Computed values

1. non-crystalline Ga-Zn oxide of metal composition Ga:Zn = 1:2, Zn atom (bonded to 4 O; to 5 O without the defect; 2.70 Å from the defect) at interstitial H (charge -1; as H on metal; nearest metals Zn at 1.7 Å, Zn at 1.8 Å, Zn at 2.7 Å, Zn at 3.0 Å and Zn at 3.3 Å): LAK on r2SCAN geometries (remark: such values missed their lab check; a learned potential made the glass; usually not the lowest form at this charge; includes a lasting rearrangement of the glass) zinc-67 quadrupolar coupling C_Q 31.1 MHz
2. gas-phase protonolysis TS for IrF$_6$ + CH$_3$SH → Ir(CH$_3$S)F$_5$ + HF, quartet path, step 2 of 2: ωB97X-D3(BJ) imaginary frequency ν‡ (absolute value) 131 cm^-1, overall charge on the first reactant's atoms by Hirshfeld (stockholder) partitioning -0.29 e, net unpaired spin population on the atoms from the first reactant 1.95
3. unmodified platinum (111), ordered monolayer of the carboxylic acid C9H18O2 (R-COOH → RCOO* + ½ H2, R = octyl), 4.28 molecules per square nanometre, with 2 in the computational cell: optB88-vdW on rev-vdW-DF2 geometries (remark: this kind of calculation missed its lab check; such changes were mostly too negative; noisy by about 0.05 eV) work function shift relative to the uncoated surface -2.01 eV
4. c-Si, N-As pair ($\mathrm{N_{i}}$–$\mathrm{As_{Si}}$), total spin moment of 1 μB in the +1 charge state and 0 μB in the 0 charge state: HSE06 (remark: one charge is never the lowest (negative U)) (0/1+) thermodynamic transition level above the valence band edge 0.09 eV, (0/1+) thermodynamic transition level below the conduction band edge 1.05 eV
5. β-Ga$_2$O$_3$ [C2/m, No. 12], Zn-Al pair (ZnGa–AlGa), charge +1, spin 1, on the Ga site with 4 O at a mean 1.84 Å and the Ga site with 6 O at a mean 2.00 Å, about C1 symmetry, nucleus: O with 2 Ga at 1.91 to 2.02 Å and 1 Zn at 2.00 Å, 3.13 Å from the atom with the most spin: r2SCAN on HSE06 geometries ¹⁷O C$_Q$ -7.29 MHz, ∫(ρ↑ − ρ↓) dV over the atom's Voronoi cell 0.611 electrons
6. H2 adsorbed on Si-terminated tetragonal WSi2(112) precovered with 9.6 N per nm², 1.24 nm² cell: rev-vdW-DF2 (remark: the surface itself rearranges; the layer rearranges into a lower form than its reference; may include a further rebuilding of the surface) net charge of the adsorbed species by Bader analysis -0.01 e, adsorbate-induced work function change 0.00 eV, wavenumber of the stiffest harmonic adsorbate mode 4243 cm^-1
7. 5-layer stack of BN in Ab Bc Cb Bc Ca stacking, anion positions in capital letters, lowest atomic plane first: rev-vdW-DF2 (remark: not checked against measurements; this method probably binds layers somewhat too strongly) layer-layer binding energy per vdW interface 21.24 meV/Å^2
8. layered hexagonal AlN co-doped with 16.7 cat% Mg and 16.7 cat% Si, held flat, -3% biaxial strain relative to the wurtzite phase's (0001) plane, one Al$_{32}$Mg$_8$Si$_8$N$_{48}$ SQS cell: HSE06 on r2SCAN+rVV10 geometries (remark: not checked against measurements) ΔE$_v$ (E$_v$ minus that of the wurtzite film, anion-referenced) 0.34 eV, bottom of the conduction band relative to that in the wurtzite film after aligning at the anion sites -0.09 eV
9. reaction Ru(Me-amd)2(CO)2* → Ru(CH3NC(CH3)NCH2)(Me-amd)(CO)2* + H* on Ru(0001) precovered with 23.9 B per nm², 1.59 nm² cell, Me-amd: N,N'-dimethylacetamidinate: harmonic transition-state theory on r2SCAN+rVV10//rev-vdW-DF2 (remark: the same calculation in rev-vdW-DF2 missed its lab check on clean surfaces' barriers; the surface itself rearranges; the saddle has no imaginary mode on a rigid slab; the search may have missed a lower arrangement of the layer; may be too fast, as any rise to the separated fragments isn't counted) log10 of the forward rate coefficient in s⁻¹ at 200 °C 4.1, log10 of the forward rate coefficient in s⁻¹ at 300 °C 5.5, log10 of the forward rate coefficient in s⁻¹ at 400 °C 6.4
10. hydroxylated anatase TiO$_2$(001) surface with a terminal OH density of 4.7 nm⁻², reaction O-Ti(NMe2)3* → O-Ti(NMe2)(NMeCH2)* + HNMe2 (hydrogen transfer between ligands; following O-H* + Ti(NMe2)4 → O-Ti(NMe2)3* + HNMe2; the grafted Ti is bonded to one O of the surface), 1.28 nm² supercell: RPBE//r2SCAN+rVV10 (remark: not checked against measurements; the starting surface has a lower form) activation barrier 1.62 eV, reverse barrier height with respect to the products in their adsorbed state 0.66 eV
11. gaseous Ge(OH)(iPr-amd), name: (N,N'-diisopropylacetamidinato)(hydroxo)germanium: ωB97M-V//ωB97X-D3(BJ) weight of N-centered 2p orbitals in the vertical-ionization hole orbital 84 %, weight of C-centered 2p orbitals in the vertical-ionization hole orbital 8 %, RMS radius of the orbital vacated by vertical ionization 1.9 angstrom
12. the (011) surface of antipolar orthorhombic (Pbca) HfO2, long axis a, with water at a chemical potential of -1.0 eV from a free molecule's energy at 0 K, lowest termination found: r2SCAN+rVV10 (remark: this method missed its lab check) surface energy 1.24 J m-2
13. amorphous GeSe2, one CO2 molecule: r2SCAN+rVV10 (remark: not checked against measurements; a learned potential made the glass; in some cells counted from a lower form of the glass, or the top is approximate, as no saddle converged) gas permeation barrier, taken as the maximum insertion energy along the easiest path through the glass with respect to the free gas (median of 5 supercells) 0.41 eV, permeation activation energy E$_P$ including zero-point energy (highest point of the easiest path across the glass, gas-phase reference, 5-cell median) 0.44 eV, median percolation barrier for diffusion through 5 glass cells, each measured from its deepest site 0.83 eV, ZPVE-corrected diffusion energy barrier (top of the easiest percolation path through the glass, lowest-energy site taken as zero, median over 5 cells) 0.84 eV
14. the gas-phase abstraction Zr(N(CH3)2)4 + H → Zr(CH3NCH2)(N(CH3)2)3 + H2: transition-state theory with Eckart tunneling on ωB97M-V//ωB97X-D3(BJ) (remark: not checked against measurements) log10 k at 100 °C (high-pressure limit, k in cm³ molecule⁻¹ s⁻¹) -11.9, log10 k at 200 °C (high-pressure limit, k in cm³ molecule⁻¹ s⁻¹) -11.5, log10 k at 300 °C (high-pressure limit, k in cm³ molecule⁻¹ s⁻¹) -11.3, log10 k at 400 °C (high-pressure limit, k in cm³ molecule⁻¹ s⁻¹) -11.0
15. a single Ni adatom at a close-packed step of Al(100): PBEsol (remark: the adatom is metastable, as it's lower once it enters or rearranges the surface) relative energy of the lower-edge step site (terrace = 0) -0.095 eV
16. gas-phase dissociative electron attachment e⁻ + Ge(hmds)(OH) → Ge(OH)⁻ + hmds, hmds: bis(trimethylsilyl)amido: ωB97M-V//ωB97X-D3(BJ) (remark: not checked against measurements) thermodynamic threshold (T = 0 K) 3.38 eV
17. t-Hf$_{0.5}$Zr$_{0.5}$O$_2$ (101) slab in vacuum (P42/nmc, 6 cation layers), indexed on a 3.6 × 3.6 × 5.2 Å cell, Hf and Zr in alternate planes, with 2 H2O taken up on each face, doped with 1 Ge for Hf per 45 Å² cell, dopants in the outermost cation layer at the face with the higher vacuum level before doping: one-shot HSE06 on r2SCAN+rVV10 orbitals and geometries (remark: not checked against measurements; sensitive to the arrangement of H; the k-mesh can miss a band edge) ionisation energy at the face with the higher vacuum level before doping 7.57 eV, IE at the face with the lower vacuum level in the undoped film 7.43 eV, χ at the face whose vacuum level was higher before doping 1.71 eV, electron affinity at the face with the lower vacuum level before doping 1.57 eV, calculated E$_{gap}$ (counting any surface states) 5.86 eV
18. amorphous In-Ga oxide (In:Ga = 1:5), O atom (bonded to 3 Ga; 2.93 Å from the defect) at an O vacancy (charge 0; the missing O was bonded to 3 Ga; nearest metals Ga at 1.4 Å, Ga at 1.8 Å, Ga at 2.2 Å, Ga at 3.4 Å and Ga at 3.4 Å): HSE06 on r2SCAN geometries (remark: such values missed their lab check; a learned potential made the glass) ¹⁷O NMR quadrupolar coupling parameter C_Q 5.55 MHz
19. O vacancy near the interface of a-HfO$_2$ on ML WS$_2$, a-HfO$_2$ side, 4.3 Å from interface 2, site with 4 Hf nearest neighbors: HSE06+D3(BJ) (remark: one site in one model; shallow levels aren't counted; includes a wider rearrangement of the stack; a lower structure may be missing) equilibrium defect charge for any Fermi-level position within the band gap of monolayer WS$_2$ 2 e
20. Ni2Al3 [P-3m1], K on Ni's site, rich limits set by the pure elements or spontaneous vacancies, ignoring other compounds: r2SCAN (remark: not checked against measurements) solution energy of K under Ni-rich conditions, relative to bulk K 6.70 eV, solution energy of K under Al-rich conditions, relative to bulk K 5.10 eV
21. amorphous 3:1:2 indium-gallium-zinc oxide, In atom (bonded to 5 O and 1 H; to 6 O without the defect; 1.87 Å from the defect) at an O vacancy with one H 4.0 Å away (charge -1; as H on metal; the missing O was bonded to 2 In and 2 Zn; the metals nearest to the vacant site are In at 1.3 Å, In at 1.7 Å, In at 2.8 Å, Zn at 3.8 Å and Ga at 3.8 Å): r2SCAN (remark: such values missed their lab check, which had only other elements; a learned potential made the glass; metals trap two of the electrons, and in HSE06 such forms are almost never as stable as charge +1) C_Q(¹¹⁵In) 114 MHz, EFG asymmetry parameter η 0.35
22. amorphous 2:3:1 indium-gallium-zinc oxide, O atom (neighbours Ga at 1.96 Å (which has 5 O), In at 2.05 Å (5 O), In at 2.09 Å (6 O)), melt-quench model no. 2, without defects, 1 eV smearing, energy calibration from the experimental ZnO peak position: r2SCAN with a full core hole (remark: such values missed their lab check; a learned potential made the glass) O K-edge absorption onset at a cross section of 0.25 Mb 531.38 eV, centre of gravity of the oxygen K-edge X-ray absorption spectrum over 528–548 eV 538.61 eV, X-ray absorption peak energy E$_p$ (O K edge, 1st of 4 peaks) 532.6 eV, position of the 2nd of 4 oxygen K-edge absorption peaks 537.2 eV, energy of the 3rd of 4 peaks in the O K-edge XAS spectrum 539.8 eV, photon energy of the 4th of 4 absorption maxima at the oxygen K edge 546.1 eV
23. borophosphosilicate glass with a 3:2:14 molar ratio of boron to phosphorus to silicon (model composition Si$_{28}$B$_6$P$_4$O$_{75}$), reaction P-O + CH3OH → P-OCH3 + H-O of one molecule with one P-O bond, single representative site, bond length 1.57 Å, bond angle 163° at the leaving O, nearest neighbors 4 O for the attacked P and 1 P and 1 Si for the leaving O: PBE0-D3(BJ) on r2SCAN+rVV10 geometries (remark: the glass is a bond-switching model; the highest of 2 saddles; the H passes by way of another atom; a higher saddle may lie on the way) calculated zone-centre energy gap of the cell at the reaction's saddle point 6.95 eV
24. H$_3$PO$_4$-mediated Si–N bond breaking with H$_3$O⁺ participation in the Si(OH)$_3$-NHSiH$_3$ cluster model of SiN_x in aqueous media, associative route in 1 M pre-associated etchant with 3 extra explicit solvent waters: LC-ωPBE-D3(BJ)/SMD//B3LYP-D4 (remark: this method missed its lab check; ωB97M-V's Si-N barriers are far below those from measured etch rates) activation free energy at 25 °C (largest rise from the reactants or any earlier minimum) 40.2 kJ/mol, common logarithm of the transition-state theory (TST) rate per bond per second with 1 molar pre-associated etchant at 25 °C 5.7
25. Mo(110)/m-HfO$_2$(010)/Mo(110) stack with 5.6 extra O atoms per nm², Hf atom (bonded to 6 O at 2.02 to 2.21 Å and 1 H at 2.15 Å; bonded to the added H; 3.2 Å into the monoclinic HfO2(010) from the electrode's outer plane) at H on O's site (1.8 Å into the monoclinic HfO2(010) from the electrode's outer plane) in a stack: LAK ΔSCF on r2SCAN geometries (remark: atoms' shifts narrowly missed their lab check; one small model of the interface; a final state screened by an electron from the metal, up to 1 eV under the poorly screened one; the frozen core made Hf's shifts 21% too large in test molecules) Hf 4f CLS vs. the same atom with the defect absent 0.10 eV
26. CF$_4$ on wurtzite ZnO(0001) hydroxylated with 5.6 bridging OH per square nanometre, associative (non-dissociative) adsorption at 0.92 nm⁻²: ωB97M-V//r2SCAN+rVV10 (remark: not checked against measurements; the slab has an unscreened polarization field) adsorption energy (negative if bound) -0.30 eV
27. reaction Zr(CH3O)(MeCp)2(CH3)(g) + 2 SiH3CH3(g) → ZrSi2(s) + MeCpH(g) + cyclo[C(CH2)CHCHCHCH](g) + 3/2 C2H4(g) + HCHO(g) + 5 H2(g), MeCpH: 1-methylcyclopentadiene: r2SCAN+rVV10//rev-vdW-DF2 (remark: this method missed its lab check, putting depositions too far uphill) ΔE$_{el}$ for the reaction 7.05 eV, reaction free energy ΔG(T = 200 °C, p$_i$ = 1 bar for each gas) 2.42 eV, reaction free energy ΔG(T = 300 °C, p$_i$ = 1 bar for each gas) 1.61 eV, reaction free energy ΔG(T = 400 °C, p$_i$ = 1 bar for each gas) 0.79 eV
28. Nb diffusion along the Σ5 (310)[001] symmetric tilt grain boundary in fcc Rh: PBEsol (remark: the same calculation in r2SCAN missed its lab check) relative stability of substitutional Nb (energy above the lowest-energy Nb state there) 0.00 eV, ΔE(Nb_Rh–V_Rh) vs. the lowest-energy Nb configuration there 1.41 eV, ΔE of the Nb interstitial or interstitialcy vs. the most stable Nb configuration there 0.95 eV
29. the gas-phase abstraction CoH(PF3)4 + H → Co(PF3)4 + H2: ωB97M-V//ωB97X-D3(BJ) Eckart tunneling correction factor for the highest transition state at 100 °C 1, Eckart tunneling correction factor for the highest transition state at 200 °C 1, Eckart tunneling correction factor for the highest transition state at 300 °C 1, Eckart tunneling correction factor for the highest transition state at 400 °C 1
30. reaction Ti(CH3)Cl3* + H* → TiCl3* + CH4* on Al-terminated γ-TiAl(110) precovered with 8.8 H per nm², supercell area of 1.37 nm²: harmonic transition-state theory on optB88-vdW//rev-vdW-DF2 (remark: the same calculation in rev-vdW-DF2 missed its lab check on clean surfaces' barriers; may be too fast, as any rise to the separated fragments isn't counted) lg(k$_f$/s⁻¹) at 200 °C, site-normalised, unit coverages 3.4, lg(k$_f$/s⁻¹) at 300 °C, site-normalised, unit coverages 5.2, lg(k$_f$/s⁻¹) at 400 °C, site-normalised, unit coverages 6.5
31. non-crystalline Ta$_2$O$_5$ carrying 4.7 OH per nm² of surface, Ti atom (in C4H12N2Ti; bonded to 2 N, and to 3 O of the surface) of the adsorbed product of the step O-H* + O-Ti(NMe2)3* → (O)2Ti(NMe2)2* + HNMe2 (earlier: Ti(NMe2)4 binds at O-H and loses NMe2 as HNMe2), coverage 0.79 × 10¹⁴ cm⁻²: HSE06 ΔSCF on r2SCAN+rVV10 geometries (remark: not checked against measurements; one small patch, and a learned potential made the glass; the surface is metastable, as it has a lower form; the product may have lower forms; less sure for a transition metal in a compound) core-level Ti 2p3/2 binding-energy shift (relative to Ti bonded to 4 N in gaseous Ti(NMe2)4) 0.41 eV
32. Si-doped BAs (F-43m, 3.12% of B sites substituted, 1.1×10²¹ cm⁻³), periodic dopants in the neutral charge state, lattice vectors of the r2SCAN-relaxed undoped host, spin-orbit effects omitted: r2SCAN (remark: the same calculation in HSE06 missed its lab check) E$_F$ − E$_{VBM}$ 1.590 eV, optical effective mass of the conduction electrons 0.379 m_0, unscreened Drude plasma energy 2.04 eV